[r2SCAN+rVV10] bare Ir(111), surface Ir atom (bonded to 9 Ir, and to N and Hf of the adsorbate; 0.2 Å above the adsorbate-free surface's top heavy atom; one of 2 alike) beside the adsorbed product of the step Hf(NMe2)4 → Hf(NMe2)3* + NMe2*, coverage 0.98 per nm² (remark: the product may have lower forms): Ir-Ir bond length (min) = 2.67 Å, longest Ir–Ir bond = 2.87 Å, d(Ir–N_ads) = 2.24 Å, d(Ir–Hf_ads) = 2.84 Å